DFT results

When interstitial H in a-InGaZnO₄ at a reduced density of 5.53 g/cm³ (defect charge +1, hydroxyl bridging Ga and In via its O, with bonds of 1.91 and 2.08 Å respectively, H to next O 1.68 Å) is calculated with DFT-r2SCAN (remark: a learned potential made the glass; this method's wavenumbers just missed their lab check), the harmonic O-H stretch wavenumber is 3203 cm-1, the O-H bond length is 0.989 Å and the Bader charge of H is 0.63 e.